Simulation summary

Formula; System; Theory; Angle of the motion from a ⟨100⟩ direction (for one of the defect's two O) [degrees]
zinc-blende SiGe; defect pair of an interstitial oxygen atom and an interstitial oxygen atom, an ordered alloy, charge 0, Cs symmetry, local vibrational mode: the 7th highest of 7, in a phonon gap; DFT-r2SCAN; 24